DFT results

PBEsol+SOC gives Cu1 In1 Pd4 (F-43m, cubic) (keeping the Ni₄CuIn lattice) a calculated Eg of 0.00 eV. PET-OMAD-S+D3(BJ) (machine-learned potential) predicts that Cu4 Hf1 Se6 Zr1 (Pm, monoclinic) (uniaxially strained by -1.6% along [010]) has a strain energy per atom of 1.684 meV atom⁻¹ and a σ (uniaxial, tension positive) of -1.737 GPa.